HSE06 run on wurtzite GaN (space group P63mc), In on Ga's site next to a vacancy of Ga, net spin 1 μB at charge -2 and 0 μB at charge -3 (remark: such values missed their lab check) finished: relaxation energy (charge -2, from the geometry of charge -3) = 0.52 eV, Huang Rhys factor (charge -2, from the geometry of charge -3) = 12, effective phonon energy (charge -2, along the -2/-3 configuration coordinate) = 34 meV, relaxation energy (charge -3, from the geometry of charge -2) = 0.61 eV, Huang Rhys factor (charge -3, from the geometry of charge -2) = 14, effective phonon energy (charge -3, along the -2/-3 configuration coordinate) = 37 meV